Compound; Symmetry; Method; Result
BiIrMg; F-43m; r²SCAN; cell volume per atom 21.8 Å^3/atom
Ga₂Cu₂PdNiZr₂; P-4m2; r²SCAN; "electric field gradient Vzz at Zr -0.89 ×10²¹ V/m²; (Vxx − Vyy)/Vzz at the Zr site 0.52; size of the Zr NMR quadrupolar coupling CQ 3.77 MHz; highest ν_NQR(Zr) 1.08 MHz; electric field gradient Vzz at Ni 0.19 ×10²¹ V/m²; (Vxx − Vyy)/Vzz at the Ni site 0.00"
Sn₂Pt₅Ba; Immm; r²SCAN; "⟨V_Bader⟩(Ba) 23.7 Å^3; ⟨V_Bader⟩(Pt) 21.3 Å^3; ⟨V_Bader⟩(Sn) 16.8 Å^3"
Sn₅Rh₃Ho₂; Cmc2₁; r²SCAN; "mean atoms-in-molecules (AIM) charge on Ho 1.58 e; mean atoms-in-molecules (AIM) charge on Rh -1.19 e; mean atoms-in-molecules (AIM) charge on Sn 0.09 e"
brownmillerite-type GaMnCa₂O₅; Ima2; r2SCAN+U; "maximum ρλ over the transport axes 115 ×10⁻¹⁶ Ω m²; spin polarization P of the electric current 100 %"
CrMnAc₂O₆; Cmmm; r2SCAN+U; formation energy from the elements -3.08 eV atom⁻¹
InRbTe; Cmcm; r2SCAN+rVV10; "Rb 4p electron count per atom (filled states) 6.0; barycentre of the filled part of the Rb 4p band referenced to the Fermi energy -12.38 eV; In 5s electron count per atom (filled states) 1.3; barycentre of the filled part of the In 5s band referenced to the Fermi energy -5.63 eV; In 5p electron count per atom (filled states) 1.8; Te 5s electron count per atom (filled states) 1.7"
SnGaIn₂Se₆; C2/c; r2SCAN+rVV10; "partial DOS of In 5s states at EF per eV and In atom 0.009; partial DOS of In 5p states at EF per eV and In atom 0.016; partial DOS of Ga 4s states at EF per eV and Ga atom 0.004; partial DOS of Ga 4p states at EF per eV and Ga atom 0.026; partial DOS of Sn 5s states at EF per eV and Sn atom 0.39; partial DOS of Sn 5p states at EF per eV and Sn atom 0.023"
Y3Sc2Al3; Immm; r²SCAN; "elastic stiffness constant C44 15.9 GPa; elastic stiffness constant C55 63.7 GPa; elastic stiffness constant C66 69.7 GPa"
Zn₂Au₄CuY; R-3m; r²SCAN; "Y 4d electron count per atom (filled states) 2.2; barycentre of the filled part of the Y 4d band referenced to the Fermi energy -2.61 eV; Cu 3d electron count per atom (filled states) 9.8; barycentre of the filled part of the Cu 3d band referenced to the Fermi energy -2.63 eV; Au 5d electron count per atom (filled states) 9.7; barycentre of the filled part of the Au 5d band referenced to the Fermi energy -4.97 eV"
LiNiCO₇S; P2₁; r2SCAN+U; "b-axis hole effective mass 1.6 m_e; hole effective mass along a 14 m_e"
NbTaSe; P4/nmm; r2SCAN+rVV10; "size of the Nb NMR quadrupolar coupling CQ 4.75 MHz; highest ν_NQR(Nb) 0.792 MHz; electric field gradient Vzz at Se 5.41 ×10²¹ V/m²; (Vxx − Vyy)/Vzz at the Se site 0.00"